Task: estimate the MACE-MPA-0 (machine-learned potential) result for Co4Pd in Immm.
Answer: cell volume per atom 12 Å3/atom

Q: What does DFT-PBE give for Sc2InGaAl2N6 in Amm2?
A: The hole effective mass (harmonic mean over directions) is 0.609 m₀.

Q: What does DFT-PBE give for O_N (site 3 of 4) in Ge3N4 in P31c (1/16 substitution) (remark: doubtful: it includes the strain energy of another functional's geometry)?
A: The ΔE_sub is -0.5 eV.

Q: What does HSEsol give for N substituting for Ge in diamond-cubic Ge in Fd-3m (6.25% N) (remark: doubtful: the step to a band edge, which was taken from another method's bands, may not hold here)?
A: The calculated occupied-unoccupied gap is 0.000 eV.

Task: estimate the revPBE result for Bi2O2Se(101) in I4/mmm (11.1 Å thick film) (remark: doubtful: it includes the strain energy of another functional's geometry).
Answer: surface formation energy 0.2 J m⁻²

Q: What does DFT-PBE give for a thin film exposing the (111) face of Ru (roughly 11 angstroms thick)?
A: The vacuum work function is 4.9 eV.

Task: estimate the r2SCAN+D3(BJ) result for B_i[0] in NaGa4 in I4/mmm (supercell of 25 atoms).
Answer: mean density of states in a window of roughly ±0.4 eV centred on E_F 0.260 states/eV per atom

Q: What does rev-vdW-DF2 give for NiRhAs2Se6 in C2?
A: The formation energy per atom is -0.2 eV per atom.